Computed values

Task: estimate the DFT (r2SCAN) result for Na$_{2}$LaYF$_{8}$ (sodium lanthanum yttrium fluoride) (space group #119).
Answer: mean electron effective mass 34.00 m_e

Q: What does r2SCAN+rVV10 give for Na3Ba3BiAs2 (space group P-62m)?
A: The mean electron effective mass is 0.35 m_e.

Task: estimate the DFT (r2SCAN) result for SrAlNbO5 (space group C2/c).
Answer: mean electron effective mass 1.70 m_e

Q: What does r2SCAN+U give for LiGdMnO$_{3}$ (lithium gadolinium manganese oxide) (space group #63)?
A: The mean electron effective mass is 0.40 m_e.

Q: What does DFT (r2SCAN) give for CePm$_{2}$PN$_{5}$ (space group #140)?
A: The mean electron effective mass is 31.00 m_e.

Task: estimate the r2SCAN+rVV10 result for C$_{12}$H$_{6}$F$_{2}$N$_{2}$O$_{4}$Zn (space group #43).
Answer: mean electron effective mass 10.00 m_e

Q: What does r2SCAN+U give for NiPt(BO$_{3}$)$_{2}$ (space group #148)?
A: The mean electron effective mass is 3.30 m_e.

Q: What does DFT (r2SCAN) give for Bi$_{2}$WO$_{6}$ (bismuth tungsten oxide) (space group #136)?
A: The mean electron effective mass is 0.62 m_e.

Task: estimate the r2SCAN+rVV10 result for K$_{2}$EuSiSe$_{5}$ (space group #14).
Answer: mean electron effective mass 1.80 m_e

Task: estimate the r2SCAN+U result for Na$_{2}$CdFeCl$_{6}$ (sodium cadmium iron chloride) (space group #1).
Answer: mean electron effective mass 2.30 m_e

Q: What does r2SCAN+rVV10 give for C$_{8}$H$_{16}$CuIN$_{2}$ (space group #20)?
A: The mean electron effective mass is 1.40 m_e.

Q: What does DFT (r2SCAN) give for Ca$_{12}$Be$_{17}$O$_{29}$ (calcium beryllium oxide) (space group #216)?
A: The mean electron effective mass is 0.91 m_e.

Q: What does DFT (r2SCAN) give for MgZnPtO$_{4}$ (magnesium zinc platinum oxide) (space group #74)?
A: The mean electron effective mass is 0.49 m_e.

Q: What does r2SCAN+U give for MgNiGe$_{2}$O$_{6}$ (space group #14)?
A: The mean electron effective mass is 0.38 m_e.

Task: estimate the r2SCAN+U result for NaCrTiO4 (space group Imma).
Answer: mean electron effective mass 2.10 m_e

Q: What does DFT (r2SCAN) give for Rb$_{2}$Li$_{2}$HfS$_{4}$ (rubidium lithium hafnium sulfide) (space group #12)?
A: The mean electron effective mass is 0.60 m_e.

Q: What does DFT (r2SCAN) give for K2PuHfO6 (space group Fm-3m)?
A: The mean electron effective mass is 12.00 m_e.

Task: estimate the r2SCAN+rVV10 result for KAgClF (space group #186).
Answer: mean electron effective mass 0.43 m_e

Q: What does DFT (r2SCAN) give for CrV$_{4}$S$_{8}$ (chromium vanadium sulfide) (space group #194)?
A: The mean electron effective mass is 3.90 m_e.

Q: What does DFT (r2SCAN) give for Ca$_{2}$SiO$_{4}$ (space group #5)?
A: The mean electron effective mass is 0.50 m_e.

Q: What does DFT (r2SCAN) give for KNaAs$_{2}$O$_{6}$ (space group #15)?
A: The mean electron effective mass is 0.56 m_e.

Q: What does r2SCAN+U give for KMoP$_{2}$O$_{7}$ (space group #14)?
A: The mean electron effective mass is 25.00 m_e.

Q: What does r2SCAN+U give for Na$_{2}$FeAtO$_{6}$ (space group #14)?
A: The mean electron effective mass is 0.69 m_e.

Task: estimate the DFT (r2SCAN) result for Na3NbS4 (space group Fdd2).
Answer: mean electron effective mass 1.60 m_e

Task: estimate the r2SCAN+U+rVV10 result for Ca$_{3}$MnI$_{8}$ (calcium manganese iodide) (space group #166).
Answer: mean electron effective mass 0.64 m_e

Q: What does r2SCAN+rVV10 give for C11H9BrCl2O2 (space group P-1)?
A: The mean electron effective mass is 6.70 m_e.

Q: What does r2SCAN+rVV10 give for C$_{8}$H$_{8}$Br$_{2}$CdN$_{2}$S$_{2}$ (space group #2)?
A: The mean electron effective mass is 3.90 m_e.

Task: estimate the r2SCAN+rVV10 result for La$_{2}$Te$_{2}$S (space group #72).
Answer: mean electron effective mass 0.44 m_e

Q: What does DFT (r2SCAN) give for Sr$_{2}$YCu$_{3}$O$_{6}$ (strontium yttrium copper oxide) (space group #123)?
A: The mean electron effective mass is 1.00 m_e.

Task: estimate the DFT (r2SCAN) result for FrCuH$_{4}$ (francium copper hydride) (space group #12).
Answer: mean electron effective mass 0.94 m_e

Q: What does r2SCAN+rVV10 give for La5C2Br9 (space group Pnma)?
A: The mean electron effective mass is 6.70 m_e.

Q: What does r2SCAN+rVV10 give for Pb$_{3}$O$_{2}$(SO$_{3}$) (space group #36)?
A: The mean electron effective mass is 0.98 m_e.